Computed values

Calculations on the etch step (*Ge)2(*SiCl)SiCl + HCl(g) → (*Ge)(*SiCl)SiCl2 + *GeH (HCl breaking the Si-Ge back bond; Ge in place of two of the site's Si neighbours) on Si(100)-(2×1), with one Cl on each dimer atom (1.18 nm² cell) with r2SCAN+rVV10 yield a Si-Cl distance at the transition state (a bond that the reaction forms) of 2.94 Å, a Ge-H distance at the transition state (a bond that the reaction forms) of 1.76 Å, a chlorine–hydrogen separation in the transition state for the bond that breaks of 1.83 Å, a silicon–germanium separation in the transition state for the bond that breaks of 2.78 Å and a TS imaginary frequency (lower bound) of 473 cm^-1.